First-principles data

| Compound | Space group | Case | expt. | Method | Remark | Result |
|---|---|---|---|---|---|---|
| Cr3Si | Fm-3m, cubic | (1 1 0) surface plane, 8.0 Å film | Cr3Si (phase not stated): work function 3.23 eV (1400 K, thermionic emission) | vdW-DF-cx | doubtful | work function 4.8 eV |
| schiavinatoite (BNbO4) | - | (1 1 0) surface plane, 4.4 Å film | - | DFT (PBEsol) | - | ionization potential 7.7 eV |
| C3Ti2Zr | P-3m1, trigonal | phosphorus on the carbon site (next to 3 Ti and 3 Zr), 1 in 12 | - | r2SCAN meta-GGA | - | substitution energy 0.7 eV |
| InGaO3 | P63/mmc | N substituting for O (3-fold site), 1 in 18 | undoped InGaO3 (β-Ga2O3 type, C2/m): band gap 3.3 eV (approximate) | PW91 | - | computed widest gap near the Fermi level 1.190 eV; computed gap between filled and empty levels 1.190 eV |
| Sr2N | R-3m | (11-20) surface, 9.5 Å film | - | PET-OMat-S (machine-learned potential) | - | surface energy 0.5 J/m2 |
| 1T-Se2Ti | - | neutral interstitial lithium atom, 27-atom cell, Se-rich | - | PBE+D3(BJ) | - | formation energy -1.8 eV |
| CN2Ti3 | Immm, orthorhombic | (0 0 1) surface plane, 4.5 Å film | - | DFT (PBE) | - | surface energy 2.8 J/m2 |
| wurtzite-derived beta-CuGaO2 | - | (1 0 0) surface plane, 8.0 Å film | - | r2SCAN meta-GGA | - | electron affinity 4.7 eV |
| Pt5InP | P4/mmm | Ga substituting for P, 1 in 4 | - | DFT (PBE) | - | density of states within about 0.4 eV of the Fermi level 0.294 states/eV per atom |
| 6R-TaS2 | R3m | neutral S vacancy (site 2 of 4), 24-atom cell, Ta-rich | - | PET-MAD-S 1.6 (machine-learned potential) | doubtful: it includes the strain energy of another functional's geometry | formation energy 1.5 eV |
| Ga4Se3S | - | sheet | - | PBE+D3 | doubtful | ionization potential 5.9 eV |
| wurtzite BeSe | P63mc | (11-20) surface, 3.7 Å film | - | DFT (PBE) | - | mean distance to the nearest neighbour 2.147 Å; distance between the film's outermost nuclei 2.019 Å; shortest distance between two atoms 2.147 Å |